Calculated properties

Q: What does PBEsol (partly with r2SCAN force constants) + T-matrix and Boltzmann transport give for Hf on C's site in 4H-SiC in P63mc (4H polytype, hexagonal (h) C site, neutral, Hf relaxed off the site, like an interstitial beside a vacancy, 1e20 defects/cm³) (remark: the same calculation in r2SCAN missed its lab check; from a small supercell, whose images affect the defect strongly; rough, as it relaxed to another structure than r2SCAN's; that move may be an artifact of one k-point; rough, as its distortion may be an artifact of one k-point)?
A: The lattice thermal conductivity perpendicular to the c axis at 300 K is 78.0 W/(m K) and the κ$_{L}$ ∥ c at 300 K is 75.2 W/(m K).